Relaxed structures from a DFT study of atomic B adsorbed on Mo(321) precovered with 16.2 B per nm²

They can include metastable forms and reference structures, such as a clean host or a free molecule. Learned potentials proposed many of the starting structures, and made any amorphous part.

A slab (B18Mo66), relaxed in rev-vdW-DF2 with the first 30 atoms held:
84
Lattice="9.9571 0 0 -1.9914 11.1768 0 0 0 22.5" pbc="T T F"
Mo 0 0 6
Mo 7.966 1.863 6
Mo 5.974 3.726 6
Mo 3.983 5.588 6
Mo 1.991 7.451 6
Mo 0 9.314 6
Mo 2.987 0.532 6.841
Mo 0.996 2.395 6.841
Mo 8.961 4.258 6.841
Mo 6.97 6.121 6.841
Mo 4.978 7.983 6.841
Mo 2.987 9.846 6.841
Mo 5.974 1.065 7.683
Mo 3.983 2.927 7.683
Mo 1.991 4.79 7.683
Mo 0 6.653 7.683
Mo 7.966 8.516 7.683
Mo 5.974 10.379 7.683
Mo 8.961 1.597 8.525
Mo 6.97 3.46 8.525
Mo 4.978 5.322 8.525
Mo 2.987 7.185 8.525
Mo 0.996 9.048 8.525
Mo -0.996 10.911 8.525
Mo 3.983 0.266 9.366
Mo 1.991 2.129 9.366
Mo 0 3.992 9.366
Mo 7.966 5.854 9.366
Mo 5.974 7.717 9.366
Mo 3.983 9.58 9.366
Mo 6.975 0.794 10.239
Mo 4.972 2.651 10.222
Mo 2.994 4.49 10.19
Mo 0.976 6.379 10.158
Mo -0.96 8.252 10.193
Mo 6.979 10.134 10.219
Mo 3.974 6.951 10.902
Mo 5.994 4.986 11.05
Mo 0.009 1.304 11.105
Mo 7.961 3.163 11.066
Mo 2.03 8.787 11.076
Mo 0.037 10.64 11.108
Mo 7.098 7.486 11.831
Mo 2.993 1.867 11.922
Mo 0.997 3.673 11.904
Mo 8.948 5.565 11.897
Mo 5.039 9.355 11.961
Mo 3.017 11.141 11.967
Mo 2.042 6.04 12.554
Mo 5.921 2.358 12.806
Mo 3.999 4.31 12.821
Mo 0.17 7.884 12.754
Mo 8.054 9.759 12.768
Mo 8.041 0.443 12.866
Mo 5.021 6.744 13.124
Mo 8.684 3.007 13.569
Mo 0.898 1.168 13.741
Mo 6.812 4.944 13.721
Mo 0.95 10.387 13.665
Mo 3.038 8.431 13.771
Mo -0.092 5.237 14.326
Mo 3.658 1.692 14.363
Mo 1.849 3.549 14.384
Mo 7.902 7.243 14.364
Mo 3.778 11.036 14.417
B 3.206 6.136 14.495
B 1.564 6.863 14.63
Mo 5.731 8.999 14.647
B 5.17 3.61 14.799
B 7.38 10.832 14.788
B 7.255 1.558 14.874
B 6.821 3.158 14.881
B 4.735 5.365 14.943
B 1.182 8.505 14.894
B -0.449 8.884 14.872
B -0.928 10.492 14.88
B 8.979 1.334 15.143
B 5.641 2.018 15.216
B 5.967 6.639 15.197
B 0.038 7.271 15.174
B 7.892 9.282 15.158
B 7.814 0.036 15.306
B 0.13 2.656 15.274
B 4.378 7.144 15.259

A slab (B18Mo66), relaxed in rev-vdW-DF2 with the first 30 atoms held:
84
Lattice="9.9571 0 0 -1.9914 11.1768 0 0 0 22.5" pbc="T T F"
Mo 0 0 6
Mo 7.966 1.863 6
Mo 5.974 3.726 6
Mo 3.983 5.588 6
Mo 1.991 7.451 6
Mo 0 9.314 6
Mo 2.987 0.532 6.841
Mo 0.996 2.395 6.841
Mo 8.961 4.258 6.841
Mo 6.97 6.121 6.841
Mo 4.978 7.983 6.841
Mo 2.987 9.846 6.841
Mo 5.974 1.065 7.683
Mo 3.983 2.927 7.683
Mo 1.991 4.79 7.683
Mo 0 6.653 7.683
Mo 7.966 8.516 7.683
Mo 5.974 10.379 7.683
Mo 8.961 1.597 8.525
Mo 6.97 3.46 8.525
Mo 4.978 5.322 8.525
Mo 2.987 7.185 8.525
Mo 0.996 9.048 8.525
Mo -0.996 10.911 8.525
Mo 3.983 0.266 9.366
Mo 1.991 2.129 9.366
Mo 0 3.992 9.366
Mo 7.966 5.854 9.366
Mo 5.974 7.717 9.366
Mo 3.983 9.58 9.366
Mo 6.971 0.807 10.199
Mo 4.989 2.669 10.196
Mo 2.974 4.501 10.192
Mo 0.988 6.371 10.184
Mo -0.975 8.245 10.201
Mo 6.984 10.128 10.2
Mo 6.001 5.024 11.03
Mo 4.005 6.932 10.954
Mo 0.004 1.314 11.1
Mo 7.966 3.174 11.088
Mo 2.018 8.786 11.064
Mo 0.007 10.635 11.082
Mo 7.066 7.461 11.847
Mo 2.986 1.834 11.857
Mo 8.966 5.551 11.914
Mo 5.027 9.359 11.892
Mo 2.995 11.162 11.903
Mo 1.022 3.655 12.048
Mo 2.033 6.055 12.607
Mo 0.104 7.902 12.738
Mo 7.985 0.456 12.777
Mo 5.918 2.329 12.763
Mo 3.999 4.265 12.762
Mo 8.034 9.746 12.784
Mo 4.977 6.807 13.272
Mo 8.638 2.999 13.626
Mo 2.971 8.455 13.574
Mo 0.926 10.418 13.618
Mo 6.773 4.916 13.7
Mo 0.836 1.196 13.777
Mo 3.589 1.782 14.347
Mo -0.067 5.352 14.301
Mo 7.873 7.224 14.43
Mo 5.809 9.081 14.439
Mo 3.681 10.991 14.366
B 0.612 3.301 14.609
B 3.356 6.446 14.69
B 7.189 1.531 14.831
B 5.061 3.578 14.802
B 1.69 6.854 14.819
B 7.365 10.821 14.843
B 8.836 1.215 14.896
B 6.753 3.14 14.884
Mo 2.507 4.44 14.925
B 1.215 8.551 14.863
B -0.431 8.91 14.866
B -0.931 10.505 14.872
B 4.716 5.329 14.971
B 5.579 1.979 15.156
B 6.011 6.483 15.19
B 0.086 7.332 15.18
B 7.909 9.287 15.18
B 5.732 11.153 15.188
B 1.839 2.445 15.264

A slab (B19Mo66), relaxed in rev-vdW-DF2 with the first 30 atoms held:
85
Lattice="9.9571 0 0 -1.9914 11.1768 0 0 0 22.5" pbc="T T F"
Mo 0 0 6
Mo 7.966 1.863 6
Mo 5.974 3.726 6
Mo 3.983 5.588 6
Mo 1.991 7.451 6
Mo 0 9.314 6
Mo 2.987 0.532 6.841
Mo 0.996 2.395 6.841
Mo 8.961 4.258 6.841
Mo 6.97 6.121 6.841
Mo 4.978 7.983 6.841
Mo 2.987 9.846 6.841
Mo 5.974 1.065 7.683
Mo 3.983 2.927 7.683
Mo 1.991 4.79 7.683
Mo 0 6.653 7.683
Mo 7.966 8.516 7.683
Mo 5.974 10.379 7.683
Mo 8.961 1.597 8.525
Mo 6.97 3.46 8.525
Mo 4.978 5.322 8.525
Mo 2.987 7.185 8.525
Mo 0.996 9.048 8.525
Mo -0.996 10.911 8.525
Mo 3.983 0.266 9.366
Mo 1.991 2.129 9.366
Mo 0 3.992 9.366
Mo 7.966 5.854 9.366
Mo 5.974 7.717 9.366
Mo 3.983 9.58 9.366
Mo 6.961 0.815 10.207
Mo 4.989 2.657 10.182
Mo 2.99 4.507 10.175
Mo 0.999 6.377 10.193
Mo -0.976 8.247 10.204
Mo 6.984 10.13 10.208
Mo 6.015 5.044 11.046
Mo 4.026 6.926 10.993
Mo -0.002 1.331 11.055
Mo 7.965 3.174 11.095
Mo 2.025 8.783 11.079
Mo 0.015 10.618 11.099
Mo 2.985 1.825 11.855
Mo 8.97 5.529 11.92
Mo 7.053 7.483 11.857
Mo 5.003 9.367 11.881
Mo 2.976 11.157 11.926
Mo 1.01 3.654 12
Mo 2.051 6.054 12.633
Mo 3.989 4.238 12.684
Mo 0.067 7.865 12.748
Mo 7.971 0.47 12.782
Mo 5.909 2.361 12.774
Mo 8.049 9.766 12.784
Mo 5.057 6.801 13.401
Mo 0.769 1.09 13.541
Mo 6.797 4.929 13.634
Mo 2.979 8.412 13.615
Mo 8.61 2.987 13.707
Mo 0.93 10.381 13.747
B 0.798 3.238 14.289
Mo -0.027 5.301 14.283
Mo 7.907 7.245 14.349
Mo 5.82 9.158 14.348
Mo 3.56 1.773 14.365
Mo 3.675 11.01 14.379
B 7.148 1.532 14.819
B 5.03 3.577 14.834
Mo 2.606 4.327 14.834
B 4.632 5.229 14.8
B 3.397 6.441 14.775
B 7.322 10.813 14.823
B 6.72 3.151 14.902
B 1.711 6.812 14.85
B 1.193 8.499 14.875
B -0.468 8.854 14.863
B -0.936 10.515 15.118
B 8.824 1.25 15.244
B 5.548 1.981 15.162
B 0.08 7.268 15.178
B 7.87 9.268 15.235
B 5.713 11.174 15.24
B 2.095 0.594 15.372
B 1.685 2.251 15.476
B 0.019 2.367 15.492

A slab (B19Mo66), relaxed in rev-vdW-DF2 with the first 30 atoms held:
85
Lattice="9.9571 0 0 -1.9914 11.1768 0 0 0 22.5" pbc="T T F"
Mo 0 0 6
Mo 7.966 1.863 6
Mo 5.974 3.726 6
Mo 3.983 5.588 6
Mo 1.991 7.451 6
Mo 0 9.314 6
Mo 2.987 0.532 6.841
Mo 0.996 2.395 6.841
Mo 8.961 4.258 6.841
Mo 6.97 6.121 6.841
Mo 4.978 7.983 6.841
Mo 2.987 9.846 6.841
Mo 5.974 1.065 7.683
Mo 3.983 2.927 7.683
Mo 1.991 4.79 7.683
Mo 0 6.653 7.683
Mo 7.966 8.516 7.683
Mo 5.974 10.379 7.683
Mo 8.961 1.597 8.525
Mo 6.97 3.46 8.525
Mo 4.978 5.322 8.525
Mo 2.987 7.185 8.525
Mo 0.996 9.048 8.525
Mo -0.996 10.911 8.525
Mo 3.983 0.266 9.366
Mo 1.991 2.129 9.366
Mo 0 3.992 9.366
Mo 7.966 5.854 9.366
Mo 5.974 7.717 9.366
Mo 3.983 9.58 9.366
Mo 6.961 0.804 10.219
Mo 4.976 2.636 10.156
Mo 2.986 4.531 10.174
Mo 1.019 6.386 10.194
Mo -0.972 8.253 10.204
Mo 6.984 10.127 10.222
Mo 6.013 5.061 11.012
Mo -0.003 1.319 11.059
Mo 7.962 3.176 11.054
Mo 4.035 6.928 11.063
Mo 2.036 8.761 11.099
Mo 0.018 10.624 11.097
Mo 4.978 -0.001 11.949
Mo 2.971 1.831 11.899
Mo 0.972 3.686 11.856
Mo -0.95 5.581 11.909
Mo 7.026 7.493 11.88
Mo 5.004 9.326 11.928
Mo 4.02 4.165 12.568
Mo 0.095 7.861 12.744
Mo 8.008 0.478 12.801
Mo 5.956 2.382 12.75
Mo 2.101 6.019 12.779
Mo 8.045 9.758 12.782
Mo 6.932 4.935 13.478
Mo 4.998 6.644 13.538
Mo 0.787 1.082 13.588
Mo 8.778 3.057 13.644
Mo 2.971 8.534 13.666
Mo 0.917 10.411 13.707
Mo 1.83 3.569 14.311
Mo -0.084 5.352 14.414
Mo 7.83 7.264 14.357
Mo 5.759 9.191 14.381
Mo 3.709 11.115 14.421
Mo 3.607 1.723 14.459
B 5.119 3.726 14.562
B 3.657 5.033 14.609
B -0.573 8.901 14.749
B 7.215 1.661 14.815
B 6.775 3.297 14.838
B 7.307 10.859 14.798
B 3.277 6.67 14.905
B 1.608 7.036 14.911
B 1.087 8.606 14.882
B 5.608 2.148 15.149
B -0.983 10.508 15.124
B 7.735 0.11 15.242
B 8.925 1.347 15.154
B 2.128 5.482 15.206
B -0.042 7.385 15.195
B 7.803 9.297 15.232
B 0.166 2.529 15.38
B 2.192 0.406 15.463
B 1.702 1.928 15.693

A slab (B19Mo66), relaxed in rev-vdW-DF2 with the first 30 atoms held:
85
Lattice="9.9571 0 0 -1.9914 11.1768 0 0 0 22.5" pbc="T T F"
Mo 0 0 6
Mo 7.966 1.863 6
Mo 5.974 3.726 6
Mo 3.983 5.588 6
Mo 1.991 7.451 6
Mo 0 9.314 6
Mo 2.987 0.532 6.841
Mo 0.996 2.395 6.841
Mo 8.961 4.258 6.841
Mo 6.97 6.121 6.841
Mo 4.978 7.983 6.841
Mo 2.987 9.846 6.841
Mo 5.974 1.065 7.683
Mo 3.983 2.927 7.683
Mo 1.991 4.79 7.683
Mo 0 6.653 7.683
Mo 7.966 8.516 7.683
Mo 5.974 10.379 7.683
Mo 8.961 1.597 8.525
Mo 6.97 3.46 8.525
Mo 4.978 5.322 8.525
Mo 2.987 7.185 8.525
Mo 0.996 9.048 8.525
Mo -0.996 10.911 8.525
Mo 3.983 0.266 9.366
Mo 1.991 2.129 9.366
Mo 0 3.992 9.366
Mo 7.966 5.854 9.366
Mo 5.974 7.717 9.366
Mo 3.983 9.58 9.366
Mo 6.963 0.814 10.193
Mo 4.984 2.654 10.193
Mo 2.97 4.502 10.164
Mo 1 6.367 10.193
Mo -0.973 8.251 10.21
Mo 6.996 10.128 10.221
Mo 5.99 5.058 10.992
Mo 4.01 6.933 10.991
Mo 0.003 1.326 11.076
Mo 7.949 3.179 11.065
Mo 2.022 8.789 11.084
Mo 0.02 10.614 11.122
Mo 2.991 1.818 11.856
Mo -0.974 5.542 11.898
Mo 7.059 7.476 11.875
Mo 5.009 9.357 11.87
Mo 2.992 11.17 11.93
Mo 1.012 3.657 12.021
Mo 3.956 4.225 12.65
Mo 2.06 6.053 12.62
Mo 7.965 0.449 12.739
Mo 5.957 2.38 12.803
Mo 0.072 7.834 12.767
Mo 8.079 9.736 12.821
Mo 5.012 6.839 13.409
Mo 6.676 4.944 13.505
Mo 0.792 1.126 13.626
Mo 8.654 3.008 13.638
Mo 2.982 8.446 13.617
Mo 0.959 10.383 13.786
Mo 3.678 1.739 14.347
Mo 5.863 9.151 14.343
Mo -0.062 5.252 14.356
Mo 3.72 11.036 14.384
B 0.694 3.167 14.538
Mo 7.906 7.149 14.479
B 8.864 1.208 14.82
B 7.232 1.596 14.795
B 5.043 3.591 14.778
Mo 2.527 4.292 14.826
B 4.581 5.207 14.751
B 3.359 6.4 14.752
B 1.695 6.794 14.845
B 7.368 10.799 14.847
B 1.196 8.482 14.884
B -0.467 8.828 14.852
B 6.84 3.309 15.077
B 7.744 0.013 15.172
B 5.663 2.07 15.203
B 7.983 4.612 15.19
B 0.09 7.256 15.191
B -0.893 10.504 15.151
B 7.893 9.252 15.268
B 2.145 0.598 15.389
B 1.844 2.24 15.351

A slab (B18Mo66), relaxed in rev-vdW-DF2 with the first 30 atoms held:
84
Lattice="9.9571 0 0 -1.9914 11.1768 0 0 0 22.5" pbc="T T F"
Mo 0 0 6
Mo 7.966 1.863 6
Mo 5.974 3.726 6
Mo 3.983 5.588 6
Mo 1.991 7.451 6
Mo 0 9.314 6
Mo 2.987 0.532 6.841
Mo 0.996 2.395 6.841
Mo 8.961 4.258 6.841
Mo 6.97 6.121 6.841
Mo 4.978 7.983 6.841
Mo 2.987 9.846 6.841
Mo 5.974 1.065 7.683
Mo 3.983 2.927 7.683
Mo 1.991 4.79 7.683
Mo 0 6.653 7.683
Mo 7.966 8.516 7.683
Mo 5.974 10.379 7.683
Mo 8.961 1.597 8.525
Mo 6.97 3.46 8.525
Mo 4.978 5.322 8.525
Mo 2.987 7.185 8.525
Mo 0.996 9.048 8.525
Mo -0.996 10.911 8.525
Mo 3.983 0.266 9.366
Mo 1.991 2.129 9.366
Mo 0 3.992 9.366
Mo 7.966 5.854 9.366
Mo 5.974 7.717 9.366
Mo 3.983 9.58 9.366
Mo 6.959 0.81 10.188
Mo 4.984 2.659 10.188
Mo 2.982 4.507 10.176
Mo 1 6.372 10.186
Mo -0.975 8.252 10.202
Mo 6.99 10.133 10.215
Mo 4.028 6.927 10.997
Mo 0.004 1.33 11.069
Mo 7.953 3.174 11.069
Mo 6.01 5.051 11.056
Mo 2.024 8.778 11.081
Mo 0.015 10.622 11.109
Mo 2.983 1.829 11.85
Mo 8.968 5.54 11.906
Mo 7.056 7.487 11.86
Mo 5.002 9.353 11.875
Mo 2.978 11.16 11.924
Mo 1.006 3.655 12.008
Mo 2.036 6.042 12.627
Mo 7.955 0.461 12.74
Mo 3.968 4.247 12.683
Mo 0.071 7.866 12.742
Mo 5.917 2.372 12.769
Mo 8.07 9.768 12.79
Mo 5.043 6.809 13.423
Mo 0.77 1.149 13.628
Mo 8.621 3.011 13.609
Mo 6.773 4.952 13.65
Mo 2.983 8.416 13.608
Mo 0.95 10.393 13.772
Mo 3.639 1.746 14.337
Mo -0.033 5.278 14.285
Mo 5.855 9.149 14.334
Mo 7.916 7.244 14.355
Mo 3.704 10.996 14.367
B 0.612 3.183 14.615
B 3.359 6.372 14.743
B 8.851 1.216 14.836
B 7.213 1.557 14.803
B 5.08 3.572 14.802
B 4.585 5.187 14.782
B 1.693 6.792 14.844
B 7.364 10.814 14.828
B 6.771 3.171 14.888
Mo 2.501 4.275 14.851
B 1.205 8.487 14.876
B -0.451 8.852 14.857
B -0.899 10.523 15.146
B 7.739 0.001 15.173
B 5.614 1.989 15.155
B 0.08 7.261 15.174
B 7.901 9.279 15.255
B 2.13 0.607 15.391
B 1.812 2.249 15.365
